Calculated properties

Task: estimate the DFT-r2SCAN result for the (010) surface of Fe2Sr3O5 in Immm, No. 71 (thickness t = 5.7 Å) (remark: doubtful: it includes the strain energy of another functional's geometry).
Answer: surface energy 0.9 J/m²

Task: estimate the DFT-PBE result for the (11-20) surface of NiCoAs2 in P-3m1, No. 164 (thickness t = 3.6 Å).
Answer: surface energy 0.5 J/m²

Task: estimate the DFT-PBE result for the (100) surface of epsilon-Ti2N in P42/mnm, No. 136 (thickness t = 7.4 Å).
Answer: surface energy 2.7 J/m²

Task: estimate the vdW-DF-cx result for the (001) surface of Ni in Fm-3m, No. 225 (thickness t = 3.5 Å) (remark: doubtful: it includes the strain energy of another functional's geometry).
Answer: surface energy 2.7 J/m²
In the lab, Ni (Fm-3m) shows a mean surface energy of 1.73 J/m².

Q: What does optB86b-vdW give for the (001) surface of ordered Sc0.5In0.5N in I41/amd, No. 141 (thickness t = 4.5 Å) (remark: doubtful: it includes the strain energy of another functional's geometry)?
A: The surface energy is 1.2 J/m².

Q: What does r2SCAN+SOC give for the (10-11) surface of IrPd in R-3m, No. 166 (thickness t = 4.7 Å) (remark: doubtful: it includes the strain energy of another functional's geometry)?
A: The surface energy is 2.1 J/m².

Q: What does rigid-ion Morse (force field) give for the (100) surface of TiZrSr2O6 in I4/m, No. 87 (thickness t = 11.2 Å)?
A: The surface energy is 1.7 J/m².

Q: What does PET-OMat-S (machine-learned potential) give for the (010) surface of TaNbP2 in Pc (4.7 Å film)?
A: The surface energy is 2.0 J/m².

Task: estimate the SevenNet-0 (machine-learned potential) result for the (11-20) surface of Hf2TiCN2 in P3m1 (4.7 Å film).
Answer: surface energy 2.7 J/m²

Task: estimate the DFT-r2SCAN result for the (11-20) surface of wurtzite AgBr (thickness t = 4.4 Å) (remark: doubtful: it includes the strain energy of another functional's geometry).
Answer: surface energy 0.1 J/m²

Task: estimate the DFT-PBE result for the (101) surface of ZnIn2 in I4/mcm (10.5 Å film) (remark: doubtful: it includes the strain energy of another functional's geometry).
Answer: surface energy 0.4 J/m²

Task: estimate the PET-OMat-S (machine-learned potential) result for the (100) surface of WAs2 in C2/m, No. 12 (thickness t = 16.0 Å).
Answer: surface energy 1.1 J/m²

Q: What does DFT (LDA) give for the (001) surface of NbYO4 in P2/c, No. 13 (thickness t = 7.9 Å) (remark: doubtful: it includes the strain energy of another functional's geometry)?
A: The surface energy is 1.3 J/m².

Task: estimate the DFT-PBEsol result for the (010) surface of ordered TaAs0.5P0.5 in Imm2, No. 44 (thickness t = 3.4 Å) (remark: doubtful: it includes the strain energy of another functional's geometry).
Answer: surface energy 2.1 J/m²

Task: estimate the MACE-MPA-0 (machine-learned potential) result for the (101) surface of CuRh2 in I4/mcm, No. 140 (thickness t = 3.7 Å).
Answer: surface energy 1.4 J/m²

Q: What does DFT-r2SCAN give for the (110) surface of half-Heusler PtMnSb (thickness t = 6.6 Å) (remark: doubtful: it includes the strain energy of another functional's geometry)?
A: The surface energy is 1.1 J/m².

Q: What does DFT-PBEsol give for the (11-20) surface of HfTaSi2 in R-3m (7.3 Å film)?
A: The surface energy is 2.0 J/m².

Task: estimate the SCAN result for the (111) surface of vacancy-ordered double perovskite PtK2Br6 (thickness t = 17.3 Å) (remark: doubtful: it includes the strain energy of another functional's geometry).
Answer: surface energy 0.1 J/m²

Q: What does DFT-PBE give for the (100) surface of TeO3 in Pnma, No. 62 (thickness t = 7.9 Å)?
A: The surface energy is 1.1 J/m².

Task: estimate the DFT (LDA) result for the (010) surface of Cd2Ba3Sb4 in C2/m, No. 12 (thickness t = 7.4 Å) (remark: doubtful: it includes the strain energy of another functional's geometry).
Answer: surface energy 0.7 J/m²

Q: What does DFT-PBEsol give for the (001) surface of Co in Fm-3m, No. 225 (thickness t = 10.4 Å)?
A: The surface energy is 2.9 J/m².
In the lab, Co (Fm-3m) shows a mean surface energy of 2.282 J/m² (high temperature, near melting point).

Q: What does DFT-PBEsol give for the (110) surface of β-MnNi (thickness t = 10.1 Å)?
A: The surface energy is 2.0 J/m².

Task: estimate the DFT-PBEsol result for the (100) surface of TaMo2 in Fmmm (9.5 Å film).
Answer: surface energy 3.7 J/m²

Task: estimate the SevenNet-0 (machine-learned potential) result for the (11-20) surface of CdHgS2 in P3m1 (4.2 Å film).
Answer: surface energy 0.2 J/m²